With HSE12s+SOC, we obtain for a thin film exposing the (100) face of PtTe5 (about 10 Å thick, with selenium in place of the outermost tellurium) a work function Φ of 5.58 eV.

With HSE, we obtain for a (110)-oriented surface of CaIr2Sn2 [P4/nmm, No. 129] (4.4 Å thick film) (remark: doubtful) a work function Φ of 3.81 eV.

With r2SCAN+SOC, we obtain for the (101) surface of Y2Sb [P4/nmm] (11.7 Å film) a work function Φ of 2.85 eV.

With HSE, we obtain for a (0001)-oriented surface of V3N2 [R-3c, No. 167] (4.7 Å thick film) a work function Φ of 5.36 eV.

With vdW-DF2, we obtain for a (100)-oriented surface of NdCoSb2 [P4/nmm, No. 129] (4.3 Å thick film) a work function Φ of 4.31 eV.

Calculations on a thin film exposing the (110) face of Cr3Pd2 (about 8 Å thick, with tantalum in place of the outermost chromium) with optPBE-vdW yield a work function Φ of 4.75 eV.

With BLYP, we obtain for the (101) surface of VMo4GeSi2 [I4/mcm] (6.5 Å film) a work function Φ of 3.68 eV.

Calculations on the (110) surface of NbMo3 [Fm-3m] (8.9 Å film) with GGA-PBEsol yield a work function Φ of 4.60 eV.

Calculations on a (11-20)-oriented surface of PtAg2Cu4 [R3m, No. 160] (4.1 Å thick film) with HISS yield a work function Φ of 4.38 eV.

Calculations on a (001)-oriented surface of Ti6Co5Cu [Immm, No. 71] (18.8 Å thick film) with r²SCAN (remark: doubtful) yield a work function Φ of 4.18 eV.

With r²SCAN, we obtain for a (100)-oriented surface of Mn2Pt5Zn [Pbam, No. 55] (8.1 Å thick film) a work function Φ of 4.61 eV.

Calculations on the (110) surface of Ta3Nb4Rh [P4/mmm] (9.2 Å film) with HISS yield a work function Φ of 4.66 eV.

With GGA-PBEsol, we obtain for a (001)-oriented surface of TaRh [P4/nmm, No. 129] (11.9 Å thick film) a work function Φ of 3.79 eV.

Calculations on a (100) film of LuZnSn2 (about 8 Å thick) with r²SCAN yield a work function Φ of 3.97 eV.

With r²SCAN, we obtain for a nanosheet of SnMoSe3Te [Pm, No. 6] (1L nanosheet) (remark: doubtful) a work function Φ of 5.54 eV.

With r²SCAN, we obtain for the (11-20) surface of TaW4Mo [P-3m1] (11.2 Å film) a work function Φ of 4.75 eV.

With DFT-LDA, we obtain for a (001) film of Sc2NiAl4Si2 (about 9 Å thick (on the ordered crystal's own axes), with Mg for the outermost Sc) (remark: doubtful) a work function Φ of 3.50 eV.

Calculations on a (100)-oriented surface of ZrPd5Ag2 [I4/mmm, No. 139] (4.0 Å thick film) with GGA-PBEsol yield a work function Φ of 4.74 eV.

Calculations on the (11-20) surface of SrCaAu2Ga2 [P-3m1] (9.1 Å film) with HISS yield a work function Φ of 3.36 eV.

With GGA-PBEsol, we obtain for a (001)-oriented surface of Mg2InBi [Pmmn, No. 59] (10.5 Å thick film) a work function Φ of 3.67 eV.

Calculations on a (110)-oriented surface of TaPt [P4/nmm, No. 129] (9.4 Å thick film) with GGA-PBEsol yield a work function Φ of 4.77 eV.

Calculations on a (100)-oriented surface of Ba2Y2Bi2S [I4/mmm, No. 139] (10.3 Å thick film) with HSE yield a work function Φ of 2.64 eV.

With r²SCAN, we obtain for a (10-10)-oriented surface of YPd2Si [P63/mmc, No. 194] (11.0 Å thick film) a work function Φ of 3.42 eV.

Calculations on a thin film exposing the (001) face of Cu3Sn (about 10 Å thick, with aluminum in place of the outermost tin) with optB88-vdW yield a work function Φ of 4.57 eV.

Calculations on a (010)-oriented surface of high-pressure orthorhombic iron tetraphosphide (10.1 Å thick film) with GGA-PBEsol yield a work function Φ of 4.52 eV.

Calculations on a (0001)-oriented surface of CoAl3 [P63/mmc, No. 194] (11.2 Å thick film) with HSE yield a work function Φ of 3.57 eV.

With r2SCAN+SOC, we obtain for the (001) surface of Cs2HgBr [Cmcm] (7.7 Å film) a work function Φ of 1.90 eV.

Calculations on a (11-20)-oriented surface of chromium gallium carbide [R-3m, No. 166] (8.5 Å thick film) with HSE (remark: doubtful) yield a work function Φ of 4.03 eV.

Calculations on the (001) surface of Co2Ni3 [I4/mmm] (17.5 Å film) with r²SCAN yield a work function Φ of 4.55 eV.

Calculations on the (101) surface of BaY2O2 [I4/mmm] (7.7 Å film) with v2-sregTM yield a work function Φ of 2.65 eV.

Calculations on a (001)-oriented surface of TiNbSi4 [C2/m, No. 12] (14.3 Å thick film) with MS-PBEl yield a work function Φ of 4.30 eV.

With mBEEF, we obtain for the (11-20) surface of HgAsP [P3m1] (10.5 Å film) a work function Φ of 4.93 eV.